compound	case	method	remark	transition level above valence band of amorphous Al2O3 (0/-1) [eV]
an O vacancy with added H near the interface of amorphous Al2O3 on amorphous SiO2	1.7 Å into the amorphous SiO2 from interface 1	HSE06 hybrid DFT	one site in one model; a metastable level; this method missed its lab check	3.85